- AgGeSiP3 (Cm), (010) surface, 3.8 Å film: r²SCAN+SOC (remark: doubtful: it includes the strain energy of another functional's geometry) surface formation energy 0.6 J/m2
- PdZn3(100) surface (I4/mmm, No. 139), 7.4 Å thick: GGA-PBEsol surface formation energy 1.5 J/m2
- Ba2CN2Br2(010) surface (C2/m, No. 12), 6.9 Å thick: r²SCAN+SOC surface formation energy 0.4 J/m2
- Ba2MgAu(110) surface (P4/mmm, No. 123), 11.4 Å thick: HSE (remark: doubtful: it includes the strain energy of another functional's geometry) surface formation energy 0.4 J/m2
- BaRhZn2(11-20) surface (R3m, No. 160), 8.7 Å thick: PET-OMat-S (machine-learned potential) surface formation energy 0.6 J/m2
- SrO3(100) surface (Aea2, No. 41), 14.7 Å thick: MACE-MPA-0+D3(BJ) (machine-learned potential) surface formation energy 0.6 J/m2
- Y2ScGe2 (P4/mbm), (101) surface, 9.1 Å film: vdW-DF3-opt1 (remark: doubtful: it includes the strain energy of another functional's geometry) surface formation energy 1.7 J/m2
- Mg4NiCu(101) surface (P4/mcc, No. 124), 4.0 Å thick: GGA-PBEsol surface formation energy 1.1 J/m2